First-principles data

[RPBE on r²SCAN geometries] tantalum carbide (TaC) (space group No. 225), solute Mo atoms, element-rich limits at μi = μi(pure element) or where a vacancy formation energy reaches zero, other compounds neglected (remark: the same calculation in r2SCAN missed its lab check; this route is in doubt): equilibrium activation energy of diffusion by Ta vacancies, from its most stable site (Ta-rich) = 7.21 eV, equilibrium activation energy of diffusion by Ta vacancies, from its most stable site (C-rich) = 6.80 eV
[r²SCAN+rVV10] model SiOCH: methylated a-SiO2, 2.8 Si-CH3 nm⁻², 1.4 OH nm⁻², reaction butanal → C4H8O(CH3)* (in which the surface's Si-C bond parts, with what it took from the surface in brackets), 1.45 nm² periodic slab model (remark: one patch of a glass that a learned potential made; the slab may have a lower form): Bader charge of the reacting Si atom at the transition state = 3.27 e, Bader charge of the reacting O atom at the transition state = -1.36 e